The (116) surface of ZnSnBi2 [I-42d] was studied in r2SCAN+rVV10, where its E_surf equals 0.5 J m⁻².